Simulation summary

reaction of [Ge(C4H4O6)(OH)2(H2O)] with H2O in water to give [Ge(C4H4O6)(OH)3(H2O)]⁻ and H⁺, ligand, in any protonation state: L-tartrate
functional: r2SCAN-D4/SMD//B3LYP-D4 with no outer waters and a literature proton hydration energy
remark: the same calculation in ωB97M-V/SMD missed its lab check; the method's mean absolute error on like measurements is 4.0 log units
pKa value at 25 °C: 1.2

the aqueous equilibrium C3H4N2 ⇌ C3H3N2⁻ + H⁺, ligand, in any protonation state: pyrazole
functional: ωB97M-V/SMD//B3LYP-D4 with no outer waters and a literature proton hydration energy
remark: this method missed its lab check; the method's mean absolute error on like measurements is 3.0 log units
pKa value at 25 °C: 18.4
standard free energy of reaction (ΔG°_r, 25 °C): 104.8 kJ mol⁻¹

the aqueous equilibrium [Pb(C3H4N2)(H2O)5]²⁺ ⇌ [Pb(C3H4N2)(OH)(H2O)2]⁺ + 2 H2O + H⁺, ligand, in any protonation state: pyrazole
functional: PBE0-D3(BJ)/SMD//B3LYP-D4 with 12 explicit outer waters
remark: the same calculation in ωB97M-V/SMD missed its lab check; the method's mean absolute error on like measurements is 2.2 log units
pKa value at 25 °C: 5.1

aqueous equilibrium [VO3(OH)]²⁻ ⇌ [VO4]³⁻ + H⁺
functional: ωB97M-V/C-PCM//B3LYP-D4 with no outer waters and a literature proton hydration energy
remark: the same calculation in ωB97M-V/SMD missed its lab check
pKa value at 25 °C: 34.3

reaction of [Si(C2H4NO2)(OH)3] with H2O in water to give [Si(C2H4NO2)(OH)4]⁻ and H⁺, ligand, in any protonation state: glycinate
functional: PBE0-D3(BJ)/SMD//B3LYP-D4 with 12 explicit outer waters
remark: the same calculation in ωB97M-V/SMD missed its lab check; the method's mean absolute error on like measurements is 2.2 log units
pKa value at 25 °C: 6.4

aqueous-phase deprotonation step [Ta(C3H2O4)(OH)3(H2O)] → [TaO(C3H2O4)(OH)2(H2O)]⁻ + H⁺, ligand, in any protonation state: malonate
functional: ωB97M-V/SMD//B3LYP-D4 with 12 explicit outer waters plus a DLPNO-CCSD(T) correction found without them
remark: the same calculation in ωB97M-V/SMD missed its lab check; the method's mean absolute error on like measurements is 1.9 log units
pKa value at 25 °C: -0.7

aqueous equilibrium [Sn(H2O)6]⁴⁺ ⇌ [Sn(OH)(H2O)5]³⁺ + H⁺
functional: PBE0-D3(BJ)/SMD//B3LYP-D4 with 12 explicit outer waters
remark: the same calculation in ωB97M-V/SMD missed its lab check; the method's mean absolute error on like measurements is 2.2 log units
pKa value at 25 °C: -6.8

aqueous equilibrium [SiF(OH)4]⁻ ⇌ [SiO2F(OH)]²⁻ + H2O + H⁺
functional: DLPNO-CCSD(T)/CBS//B3LYP-D4 plus ωB97M-V/SMD solvation with no outer waters and a literature proton hydration energy
remark: the same calculation in ωB97M-V/SMD missed its lab check; the method's mean absolute error on like measurements is 4.4 log units
pKa value at 25 °C: 23.3

the aqueous equilibrium [Hf(HO2)(OH)3(H2O)2] ⇌ [Hf(O2)(OH)3(H2O)2]⁻ + H⁺, ligand, in any protonation state: peroxide
functional: ωB97M-V/C-PCM//B3LYP-D4 with no outer waters and a literature proton hydration energy
remark: the same calculation in ωB97M-V/SMD missed its lab check
pKa value at 25 °C: 7.2

dissociation of [NbOCl2(OH)2(H2O)]⁻ into [NbOCl2(OH)3]²⁻ and H⁺ in water
functional: ωB97M-V/C-PCM//B3LYP-D4 with no outer waters and a literature proton hydration energy
remark: the same calculation in ωB97M-V/SMD missed its lab check
pKa value at 25 °C: 4.2

aqueous-phase deprotonation step [NbOF3(H2O)2] → [NbOF3(OH)(H2O)]⁻ + H⁺
functional: r2SCAN-D4/SMD//B3LYP-D4 with no outer waters and a literature proton hydration energy
remark: the same calculation in ωB97M-V/SMD missed its lab check; the method's mean absolute error on like measurements is 4.0 log units
pKa value at 25 °C: 0.3

aqueous equilibrium [La(H2O)9]³⁺ ⇌ [La(OH)(H2O)7]²⁺ + H2O + H⁺
functional: PBE0-D3(BJ)/SMD//B3LYP-D4 with no outer waters and a literature proton hydration energy
remark: the same calculation in ωB97M-V/SMD missed its lab check; the method's mean absolute error on like measurements is 4.1 log units
pKa value at 25 °C: 11.7

deprotonation of [Al(OH)3(H2O)2] in water to give [Al(OH)4]⁻, H2O and H⁺
functional: LC-ωPBE-D3(BJ)/SMD//B3LYP-D4 with no outer waters and a literature proton hydration energy
remark: the same calculation in ωB97M-V/SMD missed its lab check; the method's mean absolute error on like measurements is 4.1 log units
pKa value at 25 °C: 2.7

loss of H⁺ from the C2H4N3⁺ cation to give neutral C2H3N3 in water, ligand, in any protonation state: 1,2,3-triazole
functional: ωB97M-V/SMD//B3LYP-D4 with no outer waters and a literature proton hydration energy
remark: this method missed its lab check; the method's mean absolute error on like measurements is 3.0 log units
pKa value at 25 °C: -2.8
standard free energy of reaction (ΔG°_r, 25 °C): -16.0 kJ mol⁻¹

dissociation of [NiF3(H2O)3]⁻ into [NiF3(OH)(H2O)2]²⁻ and H⁺ in water
functional: ωB97M-V/SMD//B3LYP-D4 with no outer waters and a literature proton hydration energy
remark: this method missed its lab check; the method's mean absolute error on like measurements is 4.1 log units; a species may have a lower form
pKa value at 25 °C: 16.0
standard free energy of reaction (ΔG°_r, 25 °C): 91.1 kJ mol⁻¹

acid dissociation [Zn(C6H5O2)(H2O)4]⁺ ⇌ [Zn(C6H4O2)(H2O)4] + H⁺ in water, ligand, in any protonation state: catecholate
functional: ωB97M-V/C-PCM//B3LYP-D4 with no outer waters and a literature proton hydration energy
remark: the same calculation in ωB97M-V/SMD missed its lab check
pKa value at 25 °C: 6.6

aqueous-phase deprotonation [Ga(C3H4N2)(H2O)5]³⁺ → [Ga(C3H4N2)(OH)(H2O)4]²⁺ + H⁺, ligand, in any protonation state: pyrazole
functional: PBE0-D3(BJ)/SMD//B3LYP-D4 with 12 explicit outer waters
remark: the same calculation in ωB97M-V/SMD missed its lab check; the method's mean absolute error on like measurements is 2.2 log units
pKa value at 25 °C: 1.2

aqueous reaction of [Ge(HPO4)(OH)3]⁻ with H2O to give [Ge(HPO4)(OH)4]²⁻ and H⁺, ligand, in any protonation state: phosphate
functional: ωB97M-V/SMD//B3LYP-D4 with 12 explicit outer waters
remark: this method missed its lab check; the method's mean absolute error on like measurements is 1.6 log units
pKa value at 25 °C: 5.5
standard free energy of reaction (ΔG°_r, 25 °C): 31.2 kJ mol⁻¹

aqueous reaction of [MoOF5]⁻ with H2O to give [MoOF5(OH)]²⁻ and H⁺
functional: ωB97M-V/SMD//B3LYP-D4 with no outer waters and a literature proton hydration energy
remark: this method missed its lab check; the method's mean absolute error on like measurements is 4.1 log units
pKa value at 25 °C: 11.8
standard free energy of reaction (ΔG°_r, 25 °C): 67.6 kJ mol⁻¹

loss of H⁺ from the C9H8NO⁺ cation to give neutral C9H7NO in water, ligand, in any protonation state: 8-hydroxyquinolinate
functional: DLPNO-CCSD(T)/CBS//B3LYP-D4 plus ωB97M-V/SMD solvation with no outer waters and a literature proton hydration energy
remark: the same calculation in ωB97M-V/SMD missed its lab check; the method's mean absolute error on like measurements is 3.2 log units
pKa value at 25 °C: 2.6

formation of [TiO(H3SiO4)(OH)2]⁻ from [Ti(H3SiO4)(OH)3(H2O)2] in aqueous solution with release of 2 H2O and one H⁺, ligand, in any protonation state: silicate
functional: r2SCAN-D4/SMD//B3LYP-D4 with 12 explicit outer waters
remark: the same calculation in ωB97M-V/SMD missed its lab check; the method's mean absolute error on like measurements is 2.6 log units
pKa value at 25 °C: 4.0

reaction of [Sb(OH)3] with H2O in water to give [Sb(OH)4]⁻ and H⁺
functional: ωB97M-V/C-PCM//B3LYP-D4 with no outer waters and a literature proton hydration energy
remark: the same calculation in ωB97M-V/SMD missed its lab check
pKa value at 25 °C: 13.7

formation of neutral [Cu(C6H4O2)(H2O)2] plus H2O and H⁺ from the [Cu(C6H5O2)(H2O)3]⁺ cation in water, ligand, in any protonation state: catecholate
functional: ωB97M-V/C-PCM//B3LYP-D4 with no outer waters and a literature proton hydration energy
remark: the same calculation in ωB97M-V/SMD missed its lab check; a ligand is largely a radical, so the oxidation state is only formal
pKa value at 25 °C: 1.7

the aqueous equilibrium [Bi(C2H3N3)(H2O)7]³⁺ ⇌ [Bi(C2H3N3)(OH)(H2O)6]²⁺ + H⁺, ligand, in any protonation state: 1,2,4-triazole
functional: ωB97M-V/SMD//B3LYP-D4 with 12 explicit outer waters
remark: this method missed its lab check; the method's mean absolute error on like measurements is 1.6 log units
pKa value at 25 °C: 0.9
standard free energy of reaction (ΔG°_r, 25 °C): 5.1 kJ mol⁻¹